Simulation summary

Formula & Space group & measured & Method & Density [g/cm³] & Formation energy ΔE_cp relative to the most competing phases [meV/atom] & Cohesive energy [eV per atom] \\
\hline
chalcopyrite ZnGeP2 & I-42d & density 4.12 g/cm³ (single crystal) & r2SCAN+rVV10 & 4.21 & -46 & 3.49 \\